Simulation summary

## HfZrO4 (space group P-1), As on Zr's site, an ordered alloy
DD-RSH-CAM results
distance from the As atom to its nearest neighbour, O (charge +1): 1.79 Å
displacement of the As atom from the lattice site (charge +1): 0.25 Å
distance from the As atom to its nearest neighbour, O (charge -1): 1.79 Å
displacement of the As atom from the lattice site (charge -1): 0.43 Å

## monoclinic HfO2 (space group P21/c), As on O's site, on the 4e site with 3 Hf + 1 O neighbours at a mean 2.19 Å
HSE results
distance from the As atom to its nearest neighbour, O (charge +5): 1.76 Å
displacement of the As atom from the lattice site (charge +5): 1.91 Å
distance from the As atom to its nearest neighbour, O (charge +3): 1.81 Å
displacement of the As atom from the lattice site (charge +3): 1.34 Å
distance from the As atom to its nearest neighbour, O (charge +2): 1.92 Å
displacement of the As atom from the lattice site (charge +2): 1.53 Å

## normal spinel magnesium aluminate, As at the Al position
DD-RSH-CAM results
distance from the As atom to its nearest neighbour, O (charge -3): 2.07 Å
displacement of the As atom from the lattice site (charge -3): 0.71 Å
distance from the As atom to its nearest neighbour, O (charge -4): 2.10 Å
displacement of the As atom from the lattice site (charge -4): 0.86 Å